First-principles data

* monoclinic NiPdFe2Mn2 (P2/m, monoclinic): DFT (LDA) density of states within about 0.2 eV of the Fermi level 1.266 states/eV per atom, spin polarisation near the Fermi level 1.23 %, largest spin moment on one atom 0.137 μB
* monoclinic MnAgO2 (C2/m, monoclinic), (100) in-plane biaxial strain of +2%: optB86b-vdW+SOC (remark: not the ground state) density of states within about 0.2 eV of the Fermi level 0.147 states/eV per atom, largest spin moment on one atom 3.622 μB, largest orbital moment on one atom, in size 0.006 μB
* tetragonal HgNi2FeN (P4/mmm, tetragonal), cell parameters taken from FeNi2ZnN: DFT-r2SCAN density of states within about 0.2 eV of the Fermi level 0.405 states/eV per atom, spin polarisation near the Fermi level -19.50 %, largest spin moment on one atom 2.396 μB
* LaAgMgAl4 (P4/mmm), on the lattice of LaAgMgIn4: DFT (LDA) density of states within about 0.2 eV of the Fermi level 0.457 states/eV per atom
* In4PSb3 (R3m), on the lattice of Ga4PSb3: DFT (LDA) density of states within about 0.2 eV of the Fermi level 0.038 states/eV per atom
* tetragonal Ga2CoV (P4/mmm, tetragonal): WC density of states within about 0.2 eV of the Fermi level 0.633 states/eV per atom, mean Fermi velocity 2.971 10⁵ m/s
* orthorhombic CdSr2Si (Amm2, orthorhombic), cell parameters taken from Sr2InSi: DFT-HSE06 density of states within about 0.2 eV of the Fermi level 0.480 states/eV per atom, mean Fermi velocity 2.966 10⁵ m/s
* tetragonal SnScTe (P4/nmm, tetragonal), (001) in-plane biaxial strain of +1%: DFT (LDA) density of states within about 0.2 eV of the Fermi level 0.516 states/eV per atom, energy relative to the unstrained cell 2.417 meV/atom, mean in-plane stress, positive in tension 1.606 GPa
* LaSr4 (R-3m): DFT-PBEsol density of states within about 0.2 eV of the Fermi level 1.283 states/eV per atom, shear modulus (Hill average) 9.73 GPa, Young's modulus (Hill average) 24.20 GPa, elastic constant C11 34.25 GPa, elastic constant C12 8.75 GPa, elastic constant C13 4.11 GPa
* tetragonal TaMgN2 (I41/amd, tetragonal): DFT-r2SCAN density of states within about 0.2 eV of the Fermi level 0.202 states/eV per atom
* tetragonal CuTaMg2 (I4/mmm, tetragonal): r2SCAN+SOC density of states within about 0.2 eV of the Fermi level 0.558 states/eV per atom
* Hf4ZnAlN2 (P-6m2): DFT-PBEsol density of states within about 0.2 eV of the Fermi level 0.301 states/eV per atom, shear modulus (Hill average) 106.0 GPa, Young's modulus (Hill average) 260.6 GPa, elastic constant C11 305.7 GPa, elastic constant C12 82.84 GPa, elastic constant C13 102.6 GPa
* D019 Co3W (P63/mmc, hexagonal): r2SCAN+rVV10 density of states within about 0.2 eV of the Fermi level 0.605 states/eV per atom, spin polarisation near the Fermi level 18.89 %, largest spin moment on one atom 0.698 μB
* tetragonal Sn2Co (I4/mcm, tetragonal), uniaxial strain ∥ [110]: +1.5%: SG4 density of states within about 0.2 eV of the Fermi level 0.481 states/eV per atom, energy relative to the unstrained cell 2.304 meV/atom, uniaxial stress, positive in tension 2.861 GPa
* orthorhombic Sn3SiGe4 (Pmm2, orthorhombic), pressurized to 6 GPa: vdW-DF-cx density of states within about 0.2 eV of the Fermi level 0.041 states/eV per atom
* Sn2GeSi5 (P3m1), +1.6% biaxial strain in the (0001) plane: OFR2 density of states within about 0.2 eV of the Fermi level 0.061 states/eV per atom, energy relative to the unstrained cell 5.362 meV/atom, mean in-plane stress, positive in tension 2.528 GPa
* trigonal Ti6N (P-31m, trigonal): DFT-PBEsol density of states within about 0.2 eV of the Fermi level 0.883 states/eV per atom, shear modulus (Hill average) 68.85 GPa, Young's modulus (Hill average) 177.6 GPa, elastic constant C11 239.7 GPa, elastic constant C12 91.43 GPa, elastic constant C13 88.18 GPa
* cubic Ni3Sb (Pm-3m, cubic): DFT-r2SCAN density of states within about 0.2 eV of the Fermi level 0.870 states/eV per atom, mean Fermi velocity 2.795 10⁵ m/s
* tetragonal ZnRu3 (P4/mmm, tetragonal), cell parameters taken from Co3Zn: SCAN density of states within about 0.2 eV of the Fermi level 0.798 states/eV per atom, mean Fermi velocity 5.108 10⁵ m/s
* tetragonal AlRhCo2 (P4/mmm, tetragonal): DFT (LDA) density of states within about 0.2 eV of the Fermi level 1.775 states/eV per atom, mean Fermi velocity 1.839 10⁵ m/s, spin polarisation near the Fermi level -48.12 %, largest spin moment on one atom 1.401 μB
* trigonal CuAgZn (P3m1, trigonal): DFT (LDA) density of states within about 0.2 eV of the Fermi level 0.254 states/eV per atom, mean Fermi velocity 11.18 10⁵ m/s
* cubic Fe5Hf (F-43m, cubic), uniaxial strain ∥ [110]: +3.6%: DFT (LDA) density of states within about 0.2 eV of the Fermi level 0.964 states/eV per atom, spin polarisation near the Fermi level -23.53 %, largest spin moment on one atom 2.774 μB
* rock-salt ZrC, uniaxial strain ∥ [111]: -1%: DFT-PBEsol density of states within about 0.2 eV of the Fermi level 0.152 states/eV per atom, mean Fermi velocity 5.477 10⁵ m/s, energy relative to the unstrained cell 1.528 meV/atom, uniaxial stress, positive in tension -3.866 GPa
* rhombohedral YLaSiSe (R3m, rhombohedral): DFT-PBEsol density of states within about 0.2 eV of the Fermi level 0.324 states/eV per atom, mean Fermi velocity 3.613 10⁵ m/s, shear modulus (Hill average) 35.01 GPa, Young's modulus (Hill average) 89.67 GPa, elastic constant C11 106.5 GPa, elastic constant C12 42.85 GPa
* trigonal Cr2HfSiC4 (P3m1, trigonal): DFT-r2SCAN (remark: doubtful: the average over energy may be far from the value at the Fermi level itself, and can even change the other way) density of states within about 0.2 eV of the Fermi level 0.387 states/eV per atom
* rock-salt InN (Fm-3m), -1.5% uniaxial strain along [110]: MS-B86bl density of states within about 0.2 eV of the Fermi level 0.020 states/eV per atom, energy relative to the unstrained cell 2.971 meV/atom, uniaxial stress, positive in tension -4.379 GPa
* tetragonal CdSnSeTe (P4mm, tetragonal): HISS density of states within about 0.2 eV of the Fermi level 0.104 states/eV per atom
* L12 CrNi3 (Pm-3m), +2% uniaxial strain along [001]: AM05 density of states within about 0.2 eV of the Fermi level 1.138 states/eV per atom, mean Fermi velocity 2.053 10⁵ m/s, spin polarisation near the Fermi level 81.68 %, largest spin moment on one atom 2.066 μB, energy relative to the unstrained cell 2.743 meV/atom, uniaxial stress, positive in tension 4.139 GPa
* rhombohedral TiNbCN (R3m, rhombohedral), pressurized to 7.5 GPa: WC density of states within about 0.2 eV of the Fermi level 0.340 states/eV per atom, mean Fermi velocity 6.397 10⁵ m/s
* hexagonal InGaTa4C2 (P-6m2, hexagonal): SOGGA density of states within about 0.2 eV of the Fermi level 0.388 states/eV per atom
* orthorhombic NiB (Pnma, orthorhombic): DFT-r2SCAN density of states within about 0.2 eV of the Fermi level 0.377 states/eV per atom, shear modulus (Hill average) 123.0 GPa, Young's modulus (Hill average) 320.8 GPa, energy relative to the Cmcm structure 6.53 meV/atom, Poisson's ratio (Hill average) 0.304, longitudinal speed of sound in a polycrystal 7.749 km/s
* orthorhombic Mo3Ta2Ti (Cmm2, orthorhombic): HSE12s density of states within about 0.2 eV of the Fermi level 0.837 states/eV per atom